{"formula": "BaCuAs", "sg": "P-6m2", "case": "holes", "xc": "r2SCAN + spin-orbit coupling", "remark": "The undoped crystal's own electrons and holes change the coefficient by 10 μV/K or more up to 10¹⁸ per cm³ at 300 K, up to 10¹⁹ at 600 K and up to 10²⁰ at 900 K, and the second set's often at heavier doping and lower temperature too. Those values hang on the gap, and on giving electrons and holes the same relaxation time. r2SCAN usually makes a gap too narrow. HSE06 gives these bands a gap of 0.55 eV", "Seebeck coefficient at 900 K and a carrier concentration of 1e+18 cm⁻³ [μV/K]": 86, "Seebeck coefficient at 900 K and a carrier concentration of 1e+19 cm⁻³ [μV/K]": 91, "Seebeck coefficient at 900 K and a carrier concentration of 1e+20 cm⁻³ [μV/K]": 124, "Seebeck coefficient at 900 K and a carrier concentration of 1e+21 cm⁻³ [μV/K]": 74}
{"formula": "tetragonal In₂TeS₄", "sg": "I4/m, no. 87", "case": "holes", "xc": "r2SCAN + spin-orbit coupling", "Seebeck coefficient at 900 K and a carrier concentration of 1e+18 cm⁻³ [μV/K]": 808, "Seebeck coefficient at 900 K and a carrier concentration of 1e+19 cm⁻³ [μV/K]": 610, "Seebeck coefficient at 900 K and a carrier concentration of 1e+20 cm⁻³ [μV/K]": 411, "Seebeck coefficient at 900 K and a carrier concentration of 1e+21 cm⁻³ [μV/K]": 209}
{"formula": "stibnite antimony sulfide", "sg": "Pnma, no. 62", "case": "holes", "xc": "HSE06 + spin-orbit coupling", "Seebeck coefficient at 900 K and a carrier concentration of 1e+18 cm⁻³ [μV/K]": 721, "Seebeck coefficient at 900 K and a carrier concentration of 1e+19 cm⁻³ [μV/K]": 523, "Seebeck coefficient at 900 K and a carrier concentration of 1e+20 cm⁻³ [μV/K]": 331, "Seebeck coefficient at 900 K and a carrier concentration of 1e+21 cm⁻³ [μV/K]": 163}
{"formula": "orthorhombic thallium pentaphosphide", "sg": "Pmc2₁, no. 26", "case": "holes", "xc": "HSE06 + spin-orbit coupling", "Seebeck coefficient at 900 K and a carrier concentration of 1e+18 cm⁻³ [μV/K]": 753, "Seebeck coefficient at 900 K and a carrier concentration of 1e+19 cm⁻³ [μV/K]": 555, "Seebeck coefficient at 900 K and a carrier concentration of 1e+20 cm⁻³ [μV/K]": 358, "Seebeck coefficient at 900 K and a carrier concentration of 1e+21 cm⁻³ [μV/K]": 170}
{"formula": "2H-LiNbS₂", "case": "holes", "xc": "HSE06 + spin-orbit coupling", "Seebeck coefficient at 900 K and a carrier concentration of 1e+18 cm⁻³ [μV/K]": 549, "Seebeck coefficient at 900 K and a carrier concentration of 1e+19 cm⁻³ [μV/K]": 367, "Seebeck coefficient at 900 K and a carrier concentration of 1e+20 cm⁻³ [μV/K]": 187, "Seebeck coefficient at 900 K and a carrier concentration of 1e+21 cm⁻³ [μV/K]": 92}
{"formula": "orthorhombic Ba₂PdF₆", "sg": "Cmce, no. 64", "case": "electrons", "xc": "r2SCAN + spin-orbit coupling", "remark": "The electrons are so heavy that they may hop rather than move in bands, which the calculation assumes", "Seebeck coefficient at 900 K and a carrier concentration of 1e+18 cm⁻³ [μV/K]": -810, "Seebeck coefficient at 900 K and a carrier concentration of 1e+19 cm⁻³ [μV/K]": -612, "Seebeck coefficient at 900 K and a carrier concentration of 1e+20 cm⁻³ [μV/K]": -413, "Seebeck coefficient at 900 K and a carrier concentration of 1e+21 cm⁻³ [μV/K]": -208}
{"formula": "cubic Mg₃HgSe₄", "sg": "P4̄3m, no. 215", "case": "holes", "xc": "HSE06 + spin-orbit coupling", "Seebeck coefficient at 900 K and a carrier concentration of 1e+18 cm⁻³ [μV/K]": 744, "Seebeck coefficient at 900 K and a carrier concentration of 1e+19 cm⁻³ [μV/K]": 546, "Seebeck coefficient at 900 K and a carrier concentration of 1e+20 cm⁻³ [μV/K]": 350, "Seebeck coefficient at 900 K and a carrier concentration of 1e+21 cm⁻³ [μV/K]": 173}
{"formula": "monoclinic Ba₃Ta₂S₈", "sg": "P2/m, no. 10", "case": "holes", "xc": "r2SCAN + spin-orbit coupling", "remark": "The undoped crystal's own electrons and holes change the coefficient by 10 μV/K or more up to 10¹⁸ per cm³ at 900 K, and the second set's often at heavier doping and lower temperature too. Those values hang on the gap, and on giving electrons and holes the same relaxation time. r2SCAN usually makes a gap too narrow. HSE06 gives these bands a gap of 1.36 eV", "Seebeck coefficient at 900 K and a carrier concentration of 1e+18 cm⁻³ [μV/K]": 374, "Seebeck coefficient at 900 K and a carrier concentration of 1e+19 cm⁻³ [μV/K]": 466, "Seebeck coefficient at 900 K and a carrier concentration of 1e+20 cm⁻³ [μV/K]": 279, "Seebeck coefficient at 900 K and a carrier concentration of 1e+21 cm⁻³ [μV/K]": 132}